We ran PBEsol on the fcc Cu(111) / ~15 Å melt-quenched TaN / fcc Cu(111) junction (selected as lowest-energy of 3 small samples, stacking from the bottom, close-packed rows parallel, aligned leads) (remark: the same calculation in r2SCAN missed its lab check; a learned potential made the glass) and found that its rigid W_sep at the weakest rigid cut is 3.02 J m⁻², its relaxed work of separation at the weakest rigid cut is 2.88 J m⁻², its rigid W_sep between the lower Cu and the TaN is 3.69 J m⁻² and its unrelaxed W_ad, TaN/upper Cu is 3.63 J m⁻².
When the fcc Cu(111) / ~10 Å melt-quenched Ta2ON / fcc Cu(111) junction (mean of 3 small samples, listed from the bottom up, close-packed rows parallel, the two leads twinned) is calculated with r²SCAN (remark: this method missed its lab check; a learned potential made the glass), the rigid W_sep at the weakest rigid cut is 2.87 J m⁻² and the relaxed work of separation at the weakest rigid cut is 2.50 J m⁻².